Simulation summary

the gas-phase reaction SiCl2(NH2)2 → SiCl(NH2)2 + Cl by a collision-limit estimate on ωB97M(2)//PBE0-D3(BJ) (remark: not checked against measurements) → log10 of an upper bound on the high-pressure rate constant in s⁻¹ (200 °C) -35.9, log10 of an upper bound on the high-pressure rate constant in s⁻¹ (300 °C) -26.6, log10 of an upper bound on the high-pressure rate constant in s⁻¹ (400 °C) -20.1
the gas-phase reaction BMe(OH)2 → BMe(OH) + OH by a collision-limit estimate on PBE0-D3(BJ) (remark: not checked against measurements) → log10 of an upper bound on the high-pressure rate constant in s⁻¹ (200 °C) -47.5, log10 of an upper bound on the high-pressure rate constant in s⁻¹ (300 °C) -36.0, log10 of an upper bound on the high-pressure rate constant in s⁻¹ (400 °C) -27.9
the gas-phase reaction ZnCl(OEt) → Zn(OEt) + Cl by a collision-limit estimate on r²SCAN-D4//PBE0-D3(BJ) (remark: not checked against measurements) → log10 of an upper bound on the high-pressure rate constant in s⁻¹ (200 °C) -31.0, log10 of an upper bound on the high-pressure rate constant in s⁻¹ (300 °C) -22.7, log10 of an upper bound on the high-pressure rate constant in s⁻¹ (400 °C) -16.8
gas-phase reaction P(CF3)Cl2 → PCl2 + CF3 by a collision-limit estimate on CCSD(T)//PBE0-D3(BJ) (remark: not checked against measurements) → log10 of an upper bound on the high-pressure rate constant in s⁻¹ (200 °C) -10.0, log10 of an upper bound on the high-pressure rate constant in s⁻¹ (300 °C) -4.9, log10 of an upper bound on the high-pressure rate constant in s⁻¹ (400 °C) -1.4
the gas-phase reaction MoI → Mo + I by a collision-limit estimate on ωB97M-V//PBE0-D3(BJ) (remark: not checked against measurements) → log10 of an upper bound on the high-pressure rate constant in s⁻¹ (200 °C) -13.1, log10 of an upper bound on the high-pressure rate constant in s⁻¹ (300 °C) -8.4, log10 of an upper bound on the high-pressure rate constant in s⁻¹ (400 °C) -5.0
gas-phase reaction LaCl2 → LaCl + Cl by a collision-limit estimate on r²SCAN-D4//PBE0-D3(BJ) (remark: not checked against measurements; a ground state's spin is unsure) → log10 of an upper bound on the high-pressure rate constant in s⁻¹ (200 °C) -41.0, log10 of an upper bound on the high-pressure rate constant in s⁻¹ (300 °C) -31.2, log10 of an upper bound on the high-pressure rate constant in s⁻¹ (400 °C) -24.2
gas-phase reaction NiCl2(AsH3) → NiCl2 + AsH3 by a collision-limit estimate on PBE0-D3(BJ) (remark: not checked against measurements) → log10 of an upper bound on the high-pressure rate constant in s⁻¹ (200 °C) 8.1, log10 of an upper bound on the high-pressure rate constant in s⁻¹ (300 °C) 9.4, log10 of an upper bound on the high-pressure rate constant in s⁻¹ (400 °C) 10.3
gas-phase reaction SiI2 → SiI + I by a collision-limit estimate on ωB97M-V//PBE0-D3(BJ) (remark: not checked against measurements) → log10 of an upper bound on the high-pressure rate constant in s⁻¹ (200 °C) -13.6, log10 of an upper bound on the high-pressure rate constant in s⁻¹ (300 °C) -8.5, log10 of an upper bound on the high-pressure rate constant in s⁻¹ (400 °C) -4.9
gas-phase reaction ReO3(OMe) → ReO3 + OMe by a collision-limit estimate on ωB97M-V//PBE0-D3(BJ) (remark: not checked against measurements) → log10 of an upper bound on the high-pressure rate constant in s⁻¹ (200 °C) -23.8, log10 of an upper bound on the high-pressure rate constant in s⁻¹ (300 °C) -16.4, log10 of an upper bound on the high-pressure rate constant in s⁻¹ (400 °C) -11.2
gas-phase reaction YCl2I → YCl2 + I by a collision-limit estimate on ωB97M(2)//PBE0-D3(BJ) (remark: not checked against measurements) → log10 of an upper bound on the high-pressure rate constant in s⁻¹ (200 °C) -24.2, log10 of an upper bound on the high-pressure rate constant in s⁻¹ (300 °C) -17.2, log10 of an upper bound on the high-pressure rate constant in s⁻¹ (400 °C) -12.2
the gas-phase reaction MnBr(CO)5 → MnBr(CO)4 + CO by a collision-limit estimate on r²SCAN-D4//PBE0-D3(BJ) (remark: not checked against measurements) → log10 of an upper bound on the high-pressure rate constant in s⁻¹ (200 °C) 4.0, log10 of an upper bound on the high-pressure rate constant in s⁻¹ (300 °C) 6.6, log10 of an upper bound on the high-pressure rate constant in s⁻¹ (400 °C) 8.3
the gas-phase reaction GaF2(OH) → GaF(OH) + F by a collision-limit estimate on r²SCAN-D4//PBE0-D3(BJ) (remark: not checked against measurements) → log10 of an upper bound on the high-pressure rate constant in s⁻¹ (200 °C) -38.0, log10 of an upper bound on the high-pressure rate constant in s⁻¹ (300 °C) -28.4, log10 of an upper bound on the high-pressure rate constant in s⁻¹ (400 °C) -21.7